compound; space group; system; functional; remark; result
Nb8Ir; Fmmm; neutral Nb-on-Ir antisite, 36-atom cell, Nb-rich; GGA-PBEsol; -; E_f -0.23 eV
Ga6N3P2As; Pm; neutral N vacancy (site 2 of 3), 24-atom cell, from the pure elements; r2SCAN+D3(BJ); -; E_f 2.71 eV
In5Ge; -; (010) film, about 8 Å thick, with aluminum in place of the outermost indium; SG4; -; electronic density of states near the Fermi level (within about 0.2 eV) 0.498 states/eV per atom
ZrPtSe4; C2/m, #12; -; r2SCAN+D3(BJ); -; E_f -0.97 eV per atom
rhombohedral antimony; R-3m, #166; Pt at a substitutional site, sublattice concentration 1/32; PET-OMat-S (machine-learned potential); -; substitutional energy 0.01 eV
Cu2Ga2Te3S; C2, #5; -; HSE; doubtful: it includes the strain energy of another functional's geometry; ΔE_mix vs. I-42d CuGaTe2 and I-42d CuGaS2 29.27 meV/atom
AlGe9Si2; P1, #1; pair in the middle configuration; HSE; doubtful: it includes the strain energy of another functional's geometry; energy change ΔE on forming the pair from isolated defects 0.136 eV
super-Cmcm indium antimonide; -; Ge substituting for Sb (6-fold site), sublattice concentration 1/12; GGA-PBEsol; -; "cell parameter a 5.992 angstrom; unit cell dimension b 6.135 angstrom; c-axis length 17.48 angstrom; mean distance between the dopant and its 6 nearest neighbours 2.954 angstrom; ΔV/V (per-atom volumes) -1.707 %"